4H-SnS2, isolated sheet, thickness 1 layer by HSEsol => E_vac − E_VBM 7.39 eV [experiment: SnS2 (P-3m1): ionisation energy 6.44 eV (single crystal, 300 K, slight surface contamination, possible band bending, XPS)]
CdZn3Se4 (Pmm2, orthorhombic), bromine dopant on a selenium site (next to 4 Zn), +1.2% equibiaxial strain in (100) ∥ cubic {110}, replacing 1 in every 16 by PBEsol (remark: doubtful: it includes the strain energy of another functional's geometry) => ΔE_sub 0.77 eV
(100) ZrCuSi2 surface (P4/nmm, tetragonal), 7.4 Å slab by PBE (remark: doubtful) => density of electronic states g(E) within roughly 0.2 eV on either side of the Fermi level 0.555 states/eV per atom
WGeSi (I4mm, tetragonal), neutral nitrogen at an interstitial site, 27-atom simulation cell by PBEsol => density of electronic states g(E) within roughly 0.4 eV on either side of the Fermi level 0.204 states/eV per atom